Q: What does ωB97M-V//ωB97X-D3(BJ) give for gaseous Ti(MeCp)I2 (name: diiodo(methylcyclopentadienyl)titanium) (remark: not checked against measurements)?
A: The adiabatic ionization potential is 7.64 eV.

Task: estimate the scalar-relativistic MP2 result for a free pair of neutral barium and osmium atoms (lowest electronic state found, head-on collision, by centre-of-mass energy) (remark: not checked against measurements; lacks spin-orbit coupling, which matters here).
Answer: distance of closest approach r0 at E = 30 eV 1.494 angstrom and distance of closest approach r0 at E = 100 eV 1.253 angstrom

Q: What does RPBE//rev-vdW-DF2 give for the reaction Ru(CH2CHCHCH2)(PhEt)* → Ru(cyclo[C(CHCH3)CHCHCHCHCH])(CH2CHCHCH2)* + H* on Ru(0001) precovered with 7.5 NH per nm² (1.59 nm² cell, PhEt: ethylbenzene)?
A: The saddle-point energy with respect to the gaseous reactant is 3.08 eV and the ΔEa,app (covered − clean), with gas-phase reference states is 2.93 eV.

Q: What does transition-state theory on HSE06-D3(BJ)//r2SCAN+rVV10 give for the reaction [CH3O3S]* + Mo(CO)6 → [CH3O3S]Mo(CO)5* + CO at a full inhibitor layer of methanesulfonic acid (bound by MeSO3H + OH* → CH3SO3* + H2O; 3.6 per nm²), less one molecule per cell, on a-Al2O3 with a surface OH coverage of 7.2 per nm² (1.11 nm² cell, gas at 10 Pa) (remark: not checked against measurements; one patch of a glass that a learned potential made; the slab has a lower form; with estimated vibrations)?
A: The Arrhenius activation energy referenced to the adsorbed state at 250 °C is 1.43 eV, the log10 of the surface reaction rate constant relative to the adsorbed state, k in s⁻¹, T = 250 °C is -0.9, the log10(k_rev/s⁻¹) at 250 °C is 7.9 and the log10 of the reactive sticking coefficient at 250 °C is -11.1.

Q: What does HSE06 on r2SCAN geometries give for a Ga atom (bonded to 4 O; 3.49 Å from the defect) at an O vacancy holding two H (charge +2; as one H on metal and a hydroxyl; the missing O was bonded to 2 In, 1 Ga and 1 Zn; nearest metals In at 2.1 Å, Zn at 2.2 Å, In at 2.2 Å, Ga at 2.4 Å and Ga at 3.7 Å) in amorphous multicomponent oxide with In, Ga and Zn cations in a mole ratio of 10:1:1 (remark: such values missed their lab check; a learned potential made the glass)?
A: The nuclear quadrupole coupling constant C_Q of ⁷¹Ga is -14.0 MHz.

Task: estimate the DFT-PBEsol result for HfO2 (Pca2₁) doped with Zr at 50% of the cation sublattice (stress-free, one quasi-random Hf16Zr16O64 cell, uniform polarization reversal through the tetragonal structure) (remark: not checked against measurements).
Answer: polarization switching barrier 59.2 meV per formula unit, energy of the switched state relative to the initial state, with the dopant sites unchanged 0.0 meV per formula unit and Ps = ΔP/2 along the c axis 54.5 μC/cm2

Q: What does ωB97X-D3(BJ) give for gaseous PCl2Br⁺ (doublet, cation of: bromodichlorophosphine)?
A: The ZPE is 0.144 eV.

Task: estimate the a collision-limit estimate on r2SCAN-D4//PBE0-D3(BJ) result for the gas-phase reaction As(SiMe3)3 → As(SiMe3)2 + SiMe3 (remark: not checked against measurements).
Answer: upper-limit estimate of log10(k∞ / s⁻¹) at T = 200 °C -10.7, upper-limit estimate of log10(k∞ / s⁻¹) at T = 300 °C -5.2 and upper-limit estimate of log10(k∞ / s⁻¹) at T = 400 °C -1.4

Task: estimate the ωB97M-V//ωB97X-D3(BJ) result for gaseous B(CH2Ph)Cl (name: (benzyl)chloroboron) (remark: not checked against measurements).
Answer: adiabatic electron affinity (EA_a) 0.88 eV

Q: What does PBEsol ΔSCF on r2SCAN+rVV10 geometries give for a B atom (bonded to 4 H and B; 1.9 Å above the adsorbate-free surface's top heavy atom) of intact adsorbed B2H6 on p(2×1)-O/Mo(110) (0.5 ML, threefold hollow) (coverage 0.89 per nm²) (remark: its lab check passed, but had no case like this; at best metastable, as a reacted form is lower)?
A: The boron 1s electron binding energy below the Fermi level after calibration against a single experimental peak is 190.08 eV.

Task: estimate the DFT-r2SCAN result for an In atom (bonded to 5 O; 3.48 Å from the defect) at interstitial H (charge -1; as H on metal; nearest metals In at 1.8 Å, Ga at 2.7 Å, Zn at 2.8 Å, Ga at 3.1 Å and In at 3.3 Å) in amorphous InGaZnO4 with a low mass density of 4.75 g cm⁻³ (remark: such values missed their lab check, which had only other elements; a learned potential made the glass; usually not the lowest form at this charge).
Answer: ¹¹⁵In quadrupolar coupling constant C_Q 252 MHz and EFG asymmetry parameter η 0.45

Task: estimate the DFT-r2SCAN result for an O atom (bonded to 2 In and 1 Ga; 3.38 Å from the defect) at interstitial H (charge -1; as a hydroxyl; nearest metals Zn at 2.5 Å, Ga at 2.9 Å, In at 2.9 Å, Ga at 2.9 Å and In at 3.0 Å) in amorphous multicomponent oxide with In, Ga and Zn cations in a mole ratio of 3:1:2 (remark: not checked against measurements; a learned potential made the glass; it may ionize in a larger cell; metals trap two of the electrons, and in HSE06 such forms are almost never as stable as charge +1; without the cell's charged background, about 0.2 eV higher per unit of positive charge; with the core hole its sign may differ).
Answer: initial-state chemical shift of the O 1s binding energy from its mean in the defect-free film -0.47 eV and ΔEB(O 1s, initial state) with respect to the same site in the defect-free cell -0.17 eV